formula, space group, functional, result
ScTiGe4, Amm2, r²SCAN, density 6.18 g/cm³; cohesive energy 4.53 eV/atom; states at Fermi level 0.30 per eV per atom
TlCuMn2Te4, Imma, r2SCAN+rVV10, density 6.85 g/cm³; energy above competing phases 85 meV/atom; cohesive energy 3.23 eV/atom; states at Fermi level 0.39 per eV per atom
CsMoO(P₂O₇), #14, r2SCAN+U, density 3.76 g/cm³; energy above competing phases -10 meV/atom
CaCu₃Ni₄O₁₂, #204, r²SCAN, density 6.04 g/cm³; energy above competing phases 6 meV/atom; cohesive energy 4.47 eV/atom; states at Fermi level 0.14 per eV per atom
SrMnP₂, #66, r²SCAN, density 3.94 g/cm³; cohesive energy 3.75 eV/atom; states at Fermi level 0.114 per eV per atom
Ca₂Mn₂AsCl₅, #115, r2SCAN+U+rVV10, density 2.75 g/cm³; energy above competing phases 120 meV/atom; states at Fermi level 0.12 per eV per atom
Mn₅Sb₂O₁₂, #148, r²SCAN, density 5.65 g/cm³; energy above competing phases 32 meV/atom; cohesive energy 4.78 eV/atom
Cs₂CrCl₆, #225, r2SCAN+U, density 3.25 g/cm³; energy above competing phases 59 meV/atom